formula & symmetry & system & method & remark & work function [eV] \\
\hline
CaCu$_2$Zn$_2$ & I4/mmm & (100) face, d$_{slab}$ = 8.2 Å & HSEsol & - & 3.7 \\
YAu2In & P63/mmc & (10-10) surface, 12.2 Å film & r2SCAN & - & 3.7 \\
LaRh$_4$Sn$_6$ & I$\bar{4}$2m & (001) face, d$_{slab}$ = 9.6 Å & BLYP & - & 3.9 \\
Ag$_2$Al$_2$La & I4/mmm & (100) face, d$_{slab}$ = 6.7 Å & HSE06 & - & 3.6 \\
B20 CrGe & P213 & (001) surface, 9.4 Å film & PBEsol & doubtful & 4.3 \\
Pd$_6$Sb$_2$Sn & P$\bar{6}$2m & (10$\bar{1}$0) face, d$_{slab}$ = 12.9 Å & HSE06 & - & 4.6 \\
SeTeZr & - & Bi-on-Se substitution (Bi$_{\mathrm{Se}}$) in a sheet, site fraction 1/12 & MS-PBEl & doubtful & 5.1 \\
Ca2Cu2Ga & C2/c & (010) surface, 5.6 Å film & HSE06 & - & 2.9 \\